| formula | method | remark | result |
|---|---|---|---|
| ZnO-In2O3-MgO glass (molar ratio 49.1:17:33.9) | r2SCAN+rVV10 | a learned potential made the glass | ρ 5.376 g/cm^3; modulus of elasticity 104 GPa; mean cationic coordination number ⟨CN⟩ 4.66; bond length (mean) 2.048 Å; formation energy -1.95 eV per atom |
| amorphous W62Mo38 | r2SCAN meta-GGA | a learned potential made the glass | ρ 15.29 g/cm^3; mean number of nearest neighbours 12.8; bond length (mean) 2.886 Å; formation energy 0.399 eV per atom |
| amorphous Si36Ba28B26La10 oxide | r2SCAN+rVV10 | a learned potential made the glass | ρ 3.888 g/cm^3; modulus of elasticity 54.1 GPa; mean cationic coordination number ⟨CN⟩ 5.16; bond length (mean) 2.216 Å; formation energy -3.09 eV per atom |
| Se84Ge11Te5 glass | r2SCAN+rVV10 | a learned potential made the glass | ρ 4.329 g/cm^3; modulus of elasticity 13.1 GPa; mean number of nearest neighbours 2.23; bond length (mean) 2.392 Å; formation energy -0.00629 eV per atom |
| HfO2-SiO2-Al2O3 glass (molar ratio 58.2:36:5.8) | r2SCAN+rVV10 | a learned potential made the glass | ρ 6.249 g/cm^3; modulus of elasticity 111 GPa; mean cationic coordination number ⟨CN⟩ 5.24; bond length (mean) 1.950 Å; formation energy -3.37 eV per atom |
| Ta2O5-SiO2-Al2O3 glass (molar ratio 39.9:55.1:5.1) | r2SCAN+rVV10 | a learned potential made the glass | ρ 5.221 g/cm^3; modulus of elasticity 74.7 GPa; mean cationic coordination number ⟨CN⟩ 4.79; bond length (mean) 1.826 Å; formation energy -2.98 eV per atom |
| SiO2-SrO-Al2O3 glass (molar ratio 63.9:33:3.1) | r2SCAN+rVV10 | a learned potential made the glass | ρ 3.125 g/cm^3; modulus of elasticity 65.7 GPa; mean cationic coordination number ⟨CN⟩ 4.85; bond length (mean) 2.057 Å; formation energy -3.13 eV per atom |
| amorphous Ti50La26Ge24 oxide | r2SCAN+rVV10 | a learned potential made the glass | ρ 4.688 g/cm^3; modulus of elasticity 86.8 GPa; mean cationic coordination number ⟨CN⟩ 5.74; bond length (mean) 2.107 Å; formation energy -3.06 eV per atom |
| Hf0.5Y0.5O1.38N0.24 glass | r2SCAN+rVV10 | a learned potential made the glass | ρ 7.343 g/cm^3; modulus of elasticity 134 GPa; mean cationic coordination number ⟨CN⟩ 6.03; bond length (mean) 2.200 Å; formation energy -3.46 eV per atom |
| amorphous Fe74W14B12 | r2SCAN meta-GGA | a learned potential made the glass | ρ 9.727 g/cm^3; mean number of nearest neighbours 12.4; bond length (mean) 2.561 Å; formation energy 0.168 eV per atom |
| Se34Ge33S33 glass | r2SCAN+rVV10 | a learned potential made the glass | ρ 3.394 g/cm^3; modulus of elasticity 16.5 GPa; mean number of nearest neighbours 2.66; bond length (mean) 2.306 Å; formation energy -0.240 eV per atom |
| amorphous Zr58Hf42 oxide | r2SCAN+rVV10 | a learned potential made the glass | ρ 7.185 g/cm^3; modulus of elasticity 141 GPa; mean cationic coordination number ⟨CN⟩ 6.55; bond length (mean) 2.129 Å; formation energy -3.68 eV per atom |
| non-crystalline Zr61Y29Al10 | r2SCAN meta-GGA | a learned potential made the glass | ρ 5.552 g/cm^3; mean number of nearest neighbours 12.1; bond length (mean) 3.280 Å; formation energy 0.0518 eV per atom |
| SiO2-La2O3-MgO glass (molar ratio 69.9:22.7:7.4) | r2SCAN+rVV10 | a learned potential made the glass | ρ 4.175 g/cm^3; modulus of elasticity 82.3 GPa; mean cationic coordination number ⟨CN⟩ 5.27; bond length (mean) 2.105 Å; formation energy -3.32 eV per atom |
| Sb60Te29In6Se5 glass | r2SCAN+rVV10 | a learned potential made the glass | ρ 6.076 g/cm^3; modulus of elasticity 27.9 GPa; mean number of nearest neighbours 2.97; bond length (mean) 2.898 Å; formation energy 0.0111 eV per atom |
| Al2O3-TiO2-La2O3 glass (molar ratio 42.6:45:12.4) | r2SCAN+rVV10 | a learned potential made the glass | ρ 3.986 g/cm^3; modulus of elasticity 113 GPa; mean cationic coordination number ⟨CN⟩ 5.19; bond length (mean) 2.008 Å; formation energy -3.35 eV per atom |
| Y2O3-TiO2 glass (molar ratio 66.7:33.3) | r2SCAN+rVV10 | a learned potential made the glass | ρ 5.056 g/cm^3; modulus of elasticity 119 GPa; mean cationic coordination number ⟨CN⟩ 6.30; bond length (mean) 2.238 Å; formation energy -3.76 eV per atom |
| amorphous Ta66Ge17Ti17 oxide | r2SCAN+rVV10 | a learned potential made the glass | ρ 6.461 g/cm^3; modulus of elasticity 85.9 GPa; mean cationic coordination number ⟨CN⟩ 5.30; bond length (mean) 1.919 Å; formation energy -2.86 eV per atom |
| SiO2-Y2O3 glass (molar ratio 76.5:23.5) | r2SCAN+rVV10 | a learned potential made the glass | ρ 3.533 g/cm^3; modulus of elasticity 82.5 GPa; mean cationic coordination number ⟨CN⟩ 4.95; bond length (mean) 1.970 Å; formation energy -3.31 eV per atom |
| amorphous Zr50Si44Hf6 oxide | r2SCAN+rVV10 | a learned potential made the glass | ρ 4.248 g/cm^3; modulus of elasticity 100 GPa; mean cationic coordination number ⟨CN⟩ 5.21; bond length (mean) 1.956 Å; formation energy -3.33 eV per atom |
| Al2O3-Y2O3-SiO2 glass (molar ratio 50.5:33:16.5) | a learned potential | - | ρ 3.806 g/cm^3; atomic number density ρ_0 78.73 atoms/nm³; mean cationic coordination number 5.119 |
| Al2O3-HfO2-Ta2O5-Nb2O5 glass (molar ratio 21.4:41.3:19:18.3) | r2SCAN+rVV10 | a learned potential made the glass | ρ 6.202 g/cm^3; modulus of elasticity 110 GPa; mean cationic coordination number ⟨CN⟩ 5.53; bond length (mean) 1.974 Å; formation energy -3.19 eV per atom |
| SiO2-B2O3-P2O5 glass (molar ratio 63:20.5:16.4) | r2SCAN+rVV10 | a learned potential made the glass | ρ 2.246 g/cm^3; modulus of elasticity 48.7 GPa; mean cationic coordination number ⟨CN⟩ 3.77; bond length (mean) 1.540 Å; formation energy -2.65 eV per atom |
| SnO2-ZnO-Ga2O3 glass (molar ratio 59.1:37.3:3.6) | r2SCAN+rVV10 | a learned potential made the glass | ρ 6.287 g/cm^3; modulus of elasticity 124 GPa; mean cationic coordination number ⟨CN⟩ 5.29; bond length (mean) 2.036 Å; formation energy -1.73 eV per atom |
| HfO2-Nb2O5-Y2O3-ZrO2 glass (molar ratio 41.1:17.9:14.6:26.5) | r2SCAN+rVV10 | a learned potential made the glass | ρ 6.402 g/cm^3; modulus of elasticity 122 GPa; mean cationic coordination number ⟨CN⟩ 6.40; bond length (mean) 2.134 Å; formation energy -3.50 eV per atom |
| amorphous Ta71Bi29 oxide | r2SCAN+rVV10 | a learned potential made the glass | ρ 8.107 g/cm^3; modulus of elasticity 78.6 GPa; mean cationic coordination number ⟨CN⟩ 5.78; bond length (mean) 2.077 Å; formation energy -2.67 eV per atom |
| Zr0.63Al0.27Hf0.1O0.75N0.75 glass | r2SCAN+rVV10 | a learned potential made the glass | ρ 5.542 g/cm^3; modulus of elasticity 149 GPa; mean cationic coordination number ⟨CN⟩ 5.43; bond length (mean) 2.091 Å; formation energy -2.51 eV per atom |
| non-crystalline Co74Fe11Y10B5 | r2SCAN meta-GGA | a learned potential made the glass | ρ 7.812 g/cm^3; mean number of nearest neighbours 12.1; bond length (mean) 2.596 Å; formation energy 0.0426 eV per atom |
| amorphous La29Pb14Te57 oxide | r2SCAN+rVV10 | a learned potential made the glass | ρ 5.964 g/cm^3; modulus of elasticity 42.9 GPa; mean cationic coordination number ⟨CN⟩ 5.07; bond length (mean) 2.274 Å; formation energy -1.92 eV per atom |
| amorphous Ge29Sb5Se66 | r2SCAN+rVV10 | a learned potential made the glass | ρ 4.242 g/cm^3; modulus of elasticity 16.4 GPa; mean number of nearest neighbours 2.63; bond length (mean) 2.409 Å; formation energy -0.197 eV per atom |
| HfO2-Sc2O3 glass (molar ratio 95.3:4.7) | r2SCAN+rVV10 | a learned potential made the glass | ρ 9.039 g/cm^3; modulus of elasticity 144 GPa; mean cationic coordination number ⟨CN⟩ 6.40; bond length (mean) 2.103 Å; formation energy -3.74 eV per atom |
| SiO2-Na2O glass (molar ratio 91.3:8.7) | r2SCAN+rVV10 | a learned potential made the glass | ρ 2.262 g/cm^3; modulus of elasticity 64.2 GPa; mean cationic coordination number ⟨CN⟩ 4.16; bond length (mean) 1.779 Å; formation energy -2.90 eV per atom |